Computed values

At the DFT (r2SCAN) level, the Mg-Ag-Zn compound Mg8AgZn2 in Immm, no. 71 shows a C_abs/V of a small sphere in water (400–700 nm) of 7.1 μm²/μm³ and a C_abs/V of a small sphere in water (700–1350 nm) of 2.9 μm²/μm³.

At the r2SCAN+U level, CaWF5 in C2/c shows a Ca-site Vzz of -3.13 ×10²¹ V/m², a (Vxx − Vyy)/Vzz at the Ca site of 0.23, a Ca NQCC (absolute value) of 3.09 MHz, a highest Ca NQR frequency of 0.658 MHz, a W-site Vzz of 21.6 ×10²¹ V/m² and a (Vxx − Vyy)/Vzz at the W site of 0.94.

According to DFT (r2SCAN), Pd5TeSe8 in Cm, no. 8 has a density of electronic states at εF of 0.47 per eV per atom.

According to r2SCAN+U, K2UBr4Cl2 in C2/m, no. 12 has a magnetic moment per atom of 0.22 Bohr magnetons per atom.